Compound; Symmetry; System; Method; Remark; Result
Pb4CdS5; I4/mmm; -; HSE06; -; computed band gap 1.2 eV
AuIn; Pnma; -; PBEsol; -; volume 21 Å³ per atom
MgCd2Te3; Cc; +1% uniaxial strain along [010], other dimensions held; LDA; -; mean electron mass 0.09 electron masses
Mg2CdI6; C2/m; -; MACE-MPA-0+D3(BJ) (machine-learned potential); -; lowest optical phonon at the zone centre (negative if imaginary) 35.80 cm⁻¹
Ag3AuZn; C2/c; -; r2SCAN; -; volume 17 Å³ per atom
CuAg4Zn4; I4/mmm; -; HSE06; -; energy of formation 0.0 eV per atom
Ba2ScC4; I4/mmm; -; SevenNet-l3i5 (machine-learned potential); -; "shear modulus (Hill average) 17.37 GPa; Young's modulus (Hill average) 46.33 GPa; elastic constant C11 147.7 GPa; elastic constant C12 51.81 GPa; elastic constant C13 11.20 GPa; elastic constant C33 49.57 GPa"
AuCu2Al; P4/mmm; -; EAM (force field); -; volume 15 Å³ per atom
NiAuPd3Al; P-6m2; -; RPA@r2SCAN; doubtful: it includes the strain energy of another functional's geometry; energy of formation -0.3 eV per atom
Ti4N3O; Cmmm; on the lattice of Ti4C3O; PBEsol+U; -; density of states within about 0.2 eV of the Fermi level 0.409 states/eV per atom
BaAl2HfO6; P21/c; at 2.5 GPa; HSE06; -; computed band gap 5.5 eV
Ni2PtMn; Pmmm; -; PBEsol; -; "density 12.61 g/cm³; mean distance to the nearest neighbour 2.510 Å; lattice constant a 2.660 Å; lattice constant b 3.479 Å; lattice constant c 5.228 Å; mean distance from the Ni site to its 12 nearest neighbours 2.580 Å"
MgHgZnCdS4; Cm; -; HSE06; -; "lattice constant a 13.39 Å; lattice constant b 4.042 Å; lattice constant c 7.019 Å; density 4.711 g/cm³; mean distance to the nearest neighbour 2.426 Å; β of the conventional cell 99.92 °"
Mg2Cd3S3Te2; R3m; -; PET-OMAD-S (machine-learned potential); -; bulk modulus 48 GPa
H4FeO2Br2; C2/m; -; r2SCAN; -; net moment 0.4 μB per atom
NaMgYI6; P312; -; SevenNet-l3i5+D3(BJ) (machine-learned potential); -; volume 37 Å³ per atom